According to r2SCAN-D4//ωB97X-D3(BJ), the gas-phase dissociative electron attachment e⁻ + YMeCl2 → YCl2⁻ + CH3 (remark: not checked against measurements) has a thermodynamic threshold energy at 0 K of 1.53 eV.
At the PBE0-D3(BJ) on r2SCAN+rVV10 geometries level, the reaction Ga-O + H2 → Ga-H + H-O of one molecule with one Ga-O bond in amorphous InGaZnO4 (at one 2.13 Å bond picked for a low transition state, with the attacked Ga bonded to 5 O, and the leaving O to 2 Zn, 1 In and 1 Ga at angles of 93°, 121° and 129° to the bond) (remark: a learned potential made the glass) shows a computed zone-center band gap of the bare supercell before adding the molecule of 3.42 eV and a computed zone-centre energy gap of the cell before the neighbouring molecule reacts of 3.53 eV.
At the B2GP-PLYP-D3(BJ)//ωB97X-D3(BJ) level, the ion-pair process e⁻ + Ru(CO)4(N2) → [Ru(CO)3(N2)]⁻ + [CO]⁺ + e⁻ (gas phase) (remark: not checked against measurements) shows a thermodynamic threshold energy at 0 K of 13.57 eV.
At the transition-state theory on rev-vdW-DF2//r2SCAN+rVV10 level, the reaction Mo(CO)6 → Mo(CO)5* + CO* on clean Cu(111) (0.88 nm² periodic slab, gas held at 10 Pa) (remark: this method missed its lab check on sticking probabilities; no saddle was found; the product can fall back, so it assumes a further step that takes 1 s) shows a base-10 logarithm of the per-site net rate in s⁻¹ at 150 °C, assuming no competing reactions of -0.1, a base-10 logarithm of the per-site net rate in s⁻¹ at 250 °C, assuming no competing reactions of -2.7, a base-10 logarithm of the per-site net rate in s⁻¹ at 350 °C, assuming no competing reactions of -4.3 and a base-10 logarithm of the per-site net rate in s⁻¹ at 450 °C, assuming no competing reactions of -5.5.